First-principles data

r2SCAN run on Mo diffusing along the (112̄1)[11̄00] STGB of hcp Ru (remark: this method missed its lab check) finished: energy of the substitutional Mo above the most stable state of Mo there = 0.00 eV, energy of the pair of substitutional Mo and a vacancy on Ru sites above the most stable state of Mo there = 1.75 eV
RPBE run on Mo diffusion along the coincidence interface of Ru(0001) with O-terminated α-quartz SiO2(0001), matched at 13:4 surface cells, rotated by 13.9°, SiO2 strained by -0.9% and -0.9% (remark: the same calculation in r2SCAN missed its lab check; an idealized interface) finished: energy of the substitutional Mo above the most stable state of Mo there = 0.00 eV, energy of the pair of substitutional Mo and a vacancy on Ru sites above the most stable state of Mo there = 0.41 eV